Compound	Space group	Case	Theory	Remark	Result
hydroxylated α-Al2O3(0001), with 15.3 bridging OH per nm²	-	surface O atom (bonded to H and Al, and to Sn of the adsorbate; donating 2 H bonds to O; 0.3 Å above the adsorbate-free surface's top heavy atom) beside intact adsorbed SnCl4, coverage 0.73 per nm²	r2SCAN+rVV10	a bond of the surface opens	bond length O-H 1.00 Å; bond length O-Al 1.97 Å; bond length O-Sn (to the adsorbate) 2.06 Å; shortest hydrogen-bond length from H to its acceptor (donated to O) 1.82 Å
GaAs (space group F-43m) doped with 3.4×10²⁰ cm⁻³ Se occupying 1.56% of the As sublattice	-	without spin-orbit coupling, periodic arrangement of neutral dopant atoms, undoped bulk r2SCAN cell dimensions	r2SCAN	the same calculation in HSE06 missed its lab check; the sampled k-points may miss some valleys	Fermi level above the valence band edge 1.544 eV; rise of the absorption edge 0.661 eV; optical effective mass of the electrons 0.181 m_e; unscreened plasma energy 1.61 eV
Ir adatom on bare RuAl(110)	-	-	rev-vdW-DF2	-	distance to the nearest Ru atom (at its lowest site) 2.39 Å; height above the clean surface's outermost atom (at its lowest site) 1.77 Å; Bader charge (at its lowest site) -0.79 e; magnitude of its Hirshfeld spin moment (at its lowest site) 0.00 μB
SiH3SiH2SiH2 adsorbed on Si/Ti-terminated C54-TiSi2(131) (axes a < b < c)	-	-	r2SCAN+rVV10//rev-vdW-DF2	the same calculation in rev-vdW-DF2 missed its lab check; a bond is so stretched that an adsorbate may be little more than its pieces	formation energy (against SiH4(g) and H2(g)) -2.50 eV
β-Si3N4(0001) with 6.0 NH2 and 6.0 NH per nm²	-	C atom (in C2H7NSi; bonded to 3 H and N; one of 2 alike) of the adsorbed product of the step N-H* + N-SiH(NMe2)2* → (N)2SiH(NMe2)* + HNMe2 (earlier: SiH(NMe2)3 binds at N-H and loses NMe2 as HNMe2), coverage 0.67 per nm²	HSE06 ΔSCF on r2SCAN+rVV10 geometries	its lab check passed, but had no case like this; the product may have lower forms	core-level C 1s binding energy (from the vacuum level of the adsorbate-free surface, calibrated to one measured line) 289.95 eV
SiF3CH3* → CH3* + SiF3* on Si-terminated tetragonal WSi2(112)	-	-	harmonic transition-state theory on RPBE//rev-vdW-DF2	-	log10 of the backward rate constant in s⁻¹ (300 °C, per site at unit coverages) -10.6; log10 of the reaction probability per collision from the gas (300 °C) -20.2
low quartz (silica)	-	complex formed by a H interstitial defect and F incorporated on the O sublattice, charge +1, spin 1/2, about C1 symmetry, nucleus: O with 2 Si at 1.59 to 1.64 Å, 2.34 Å from the atom with the most spin	PBEsol on HSE06 geometries	this charge is never the stable one	isotropic ¹⁷O hyperfine coupling a -8.80 MHz; axial ¹⁷O hyperfine coupling b (A∥ = a + 2b) -10.7 MHz; quadrupole coupling eQVzz/h of ¹⁷O -4.94 MHz; net spin on the atom (in its Voronoi cell) 0.059 electrons
O migration toward the Al-terminated (110) face of Al3Ti from below	-	1.4 oxygen atoms per square nanometer, reaching the best surface site from the best buried site no deeper than 2.15 Å	BEEF-vdW + harmonic transition-state theory on rescaled rev-vdW-DF2 geometries and vibrations	not checked against measurements	log10 of the rate constant in s⁻¹ (200 °C) 9.5; log10 of the rate constant in s⁻¹ (300 °C) 10.1; log10 of the rate constant in s⁻¹ (400 °C) 10.5
bare Ru(0001) slab	-	Cl atom (in ClMoO; bonded to Mo) of reacted MoOCl4 (split into ClMoO (on Ru) and 3 × Cl (on Ru)), θ = 0.99 nm⁻²	r2SCAN ΔSCF on r2SCAN+rVV10 geometries	its lab check passed, but had no case like this; other products may be lower	core-level Cl 2p3/2 binding energy (from the Fermi level, calibrated to one measured line) 198.28 eV
initially bare anatase TiO2(101), after adsorbing 7.8 HF per nm²	-	1.16 nm² cell	r2SCAN+rVV10	a rebuilt layer, which a real surface needn't reach; from a provisional projection	mean ICOHP of the intact back bonds to Ti before the modification (surface O bonded to 1 H of the added atoms) -5.92 eV; mean ICOHP of the intact back bonds to Ti after the modification (surface O bonded to 1 H of the added atoms) -4.06 eV
Ni at the Σ5 (310)[001] symmetric tilt grain boundary in fcc Rh	-	substituting for Rh, 4.38 solute atoms per nm²	LDA + Landauer transport	the same calculation in r2SCAN missed its lab check on pure metals' clean boundaries; the functionals differ widely on the added resistance; what a magnetic solute adds depends strongly on the functional; the functionals differ on the solute's moment; may not be converged; its magnetic state is unsure	specific resistance of one spin channel alone (spin up) 1.00 fΩ m²; specific resistance of one spin channel alone (spin down) 1.00 fΩ m²
reaction Sc(MeCp)3(g) + 9/4 [AlH(CH3)2]2(g) → Al3Sc(s) + 3/2 Al(CH3)3(g) + 3 cyclo[C(CH2)CHCHCHCH](g) + 3/2 H2(g) + 9/2 CH4(g)	-	-	ωB97M(2) with measured sublimation enthalpies and rev-vdW-DF2's formation energy of the solid	the same calculation in ωB97M-V missed its lab check	reaction enthalpy at 298 K 4.32 eV
4H-SiC(0001), with one OH on each top Si atom	-	F atom (bonded to Si of the surface; accepting an H bond from O) of reacted F2 (split into F (on Si) and HF (with H from the slab, with no bond to the surface)), coverage 1.02 per nm²	r2SCAN on r2SCAN+rVV10 geometries	an idealized termination; other products may be lower	Bader charge of F (ground state) -0.84 e; Bader charge of F (with the core hole, counting its charge) -0.04 e; adsorbate's gain of Bader electrons with the core hole (which overstates the charge transfer) 0.19
Cu4 La1 P3	P4/nmm	r²SCAN geometry	HSE06	-	product ρλ of resistivity and mean free path (constant mean free path, along a) 35.6 ×10⁻¹⁶ Ω m²; product ρλ of resistivity and mean free path (constant mean free path, along c) 45.4 ×10⁻¹⁶ Ω m²; product ρλ of resistivity and mean free path (constant mean free path, from the conductivity's mean over directions) 38.3 ×10⁻¹⁶ Ω m²
HfO2 (hafnium oxide)	Pca21	Hf monovacancy, total magnetic moment 1 μB for q = -1 and 0 μB for q = -2	HSE06	such values missed their lab check	emission width at 0 K (electron capture at charge -1) 0.61 eV
reaction C6H6* → cyclo[CCHCHCHCHCH]* + H* on Al-terminated γ-TiAl(110)	-	-	rev-vdW-DF2	this method missed its lab check	activation barrier from the adsorbed reactant 1.37 eV; energy of the transition state relative to the gas-phase reactant 0.89 eV